## MgPt3 (#221)
DFT (r2SCAN) results
resistivity rise at 300 K: 0.35 % per K
resistivity at 77 K: 2.5 μΩ cm
resistivity of 8nm wire along best of three axes at 300 K: 21 μΩ cm
current weighted mean free path at 300 K: 6.4 nm
Drude lifetime at 300 K: 8.3 fs
electronic thermal conductivity by Wiedemann Franz at 300 K: 56 W/(m K)